DFT results

With r²SCAN, we obtain for Sc₄Ni₂PdIn in R3̄m, No. 166 an average net Bader charge per Sc atom of 1.50 e, an average net Bader charge per Ni atom of -1.41 e, an average net Bader charge per Pd atom of -1.92 e and an average net Bader charge per In atom of -1.26 e. With r2SCAN+rVV10, we obtain for C₄H₇Al₃FN₂O₁₂P₃ in P1̄, No. 2 a mean Bader atomic volume of fluorine of 13.9 Å^3. Calculations on BaAuScTe3 in P21/m with r2SCAN+rVV10 yield an elastic modulus c46 of -2.5 GPa. Calculations on FeIn₂Te₄ in I4̄, No. 82 with r2SCAN+rVV10 yield an enthalpy of formation of -0.3 eV atom⁻¹.